Computed values

scheelite-type KTcO4 ((001) in-plane biaxial strain of -0.8%) was studied in PBEsol, where its lowest Γ-point phonon frequency excluding acoustic modes (imaginary reported as negative) equals 63.02 cm^-1, its ε_∞ (isotropic average) equals 2.840, its direction-averaged n(0) equals 1.685 and its extraordinary minus ordinary refractive index equals 0.048.
MgZnLa2In2 (No. 12) was studied in LDA, where its N(E) within ~0.4 eV of E_F equals 0.933 states/eV per atom.
Within evGW0@r2SCAN, C20H10N2 (No. 2) (external pressure of 6 GPa) is found to have a computed minimum direct energy gap of 1.818 eV.
V2Ta3Nb2C7 (No. 160) was studied in PET-OMAD-S (machine-learned potential), where its elastic stiffness c44 equals 197.7 GPa, its Poisson's ratio (Voigt–Reuss–Hill average) equals 0.265, its aggregate compressional wave velocity V_P equals 6.969 km s⁻¹, its aggregate shear-wave velocity V_S equals 3.938 km s⁻¹ and its Θ_D (elastic) equals 598.3 K.
Within rev-vdW-DF2, ScInTe3 (No. 36) is found to have a computed E_gap of 0.33 eV.
VCoGe (No. 62) ((001) in-plane biaxial strain of -2.4%) was studied in HSE06, where its computed E_gap equals 0.00 eV.
Within PBEsol, Mn2Rh3Ge (No. 164) (external pressure of 3 GPa) is found to have a volume change of -1.330 %.
Within MACE-MPA-0 (machine-learned potential), NbCrPt6 (P4/mmm) is found to have a lowest Γ-point phonon frequency excluding acoustic modes (imaginary reported as negative) of 82.41 cm^-1.